DFT results

PbNi(SO$_{4}$)$_{2}$ [C2/m]
functional: DFT-HSE06
calculated bandgap: 5.55 eV

C$_{32}$H$_{30}$Si$_{2}$ [P$\bar{1}$]
functional: r²SCAN+rVV10
E$_{form}$: 0.00 eV atom⁻¹